Simulation summary

Sr<sub>3</sub>Ta<sub>2</sub>O<sub>8</sub> (C2/c, No. 15) / r²SCAN / mean on-site force constant Φ<sub>ii</sub> of Sr: 142 N/m / mean on-site force constant Φ<sub>ii</sub> of Ta: 569 N/m / mean on-site force constant Φ<sub>ii</sub> of O: 209 N/m
FeAsP (P21/c), holes / r2SCAN+SOC (remark: The undoped crystal's own electrons and holes change the coefficient by 10 μV/K or more up to 10¹⁹ per cm³ at 600 K and up to 10²⁰ at 900 K, and the second set's often at heavier doping and lower temperature too. Those values, of which some even have their sign reversed, hang on the gap, and on giving electrons and holes the same relaxation time. r2SCAN usually makes a gap too narrow) / Seebeck coefficient at 300 K and a carrier concentration of 1e+18 cm⁻³: 722 μV K⁻¹ / Seebeck coefficient at 300 K and a carrier concentration of 1e+19 cm⁻³: 524 μV K⁻¹ / Seebeck coefficient at 300 K and a carrier concentration of 1e+20 cm⁻³: 328 μV K⁻¹ / Seebeck coefficient at 300 K and a carrier concentration of 1e+21 cm⁻³: 145 μV K⁻¹
CaMg<sub>2</sub>S<sub>3</sub> (P-3m1, No. 164) / r²SCAN / mean longitudinal optical phonon energy: 47 meV
NbRhSi (Pnma, No. 62), conduction electrons / r2SCAN+SOC (remark: The undoped crystal's own electrons and holes change the coefficient by 10 μV/K or more up to 10²¹ per cm³ at 300 K, up to 10²¹ at 600 K and up to 10²¹ at 900 K, and the second set's often at heavier doping and lower temperature too. Those values, of which some even have their sign reversed, hang on the overlap, and on giving electrons and holes the same relaxation time. HSE06 gives these bands no gap) / Seebeck coefficient at 600 K and a carrier concentration of 1e+18 cm⁻³: 10 μV K⁻¹ / Seebeck coefficient at 600 K and a carrier concentration of 1e+19 cm⁻³: 10 μV K⁻¹ / Seebeck coefficient at 600 K and a carrier concentration of 1e+20 cm⁻³: 8 μV K⁻¹ / Seebeck coefficient at 600 K and a carrier concentration of 1e+21 cm⁻³: -8 μV K⁻¹